DFT-r2SCAN run on Ti5Pb (Cmmm) (remark: without LO-TO splitting) finished: top zone-centre optical mode = 282 cm^-1
MACE-MPA-0 (machine-learned potential) run on orthorhombic Ti₃Ru (Cmcm, No. 63) (remark: without LO-TO splitting) finished: top zone-centre optical mode = 260 cm^-1
DFT-r2SCAN run on monoclinic Sn₇C (Pm, No. 6) (remark: without LO-TO splitting) finished: top zone-centre optical mode = 523 cm^-1
r2SCAN+D3(BJ) run on trigonal Ga₆Se₅S (P3m1, No. 156), uniaxial [1-100] strain of +0.8% (remark: without LO-TO splitting) finished: top zone-centre optical mode = 329 cm^-1
PET-OMat-S (machine-learned potential) run on monoclinic ordered Mg₀.₂₅Zn₀.₇₅Se (Pm, No. 6) (remark: without LO-TO splitting) finished: top zone-centre optical mode = 290 cm^-1
DFT-r2SCAN run on orthorhombic WRh (Pmma, No. 51) (remark: without LO-TO splitting) finished: top zone-centre optical mode = 221 cm^-1
DFT-r2SCAN run on CdAlSbTe (R3m) (remark: without LO-TO splitting) finished: top zone-centre optical mode = 301 cm^-1
PET-MAD-S 1.6 (machine-learned potential) run on trigonal CaMg₅P₄ (P-3m1, No. 164) (remark: without LO-TO splitting) finished: top zone-centre optical mode = 361 cm^-1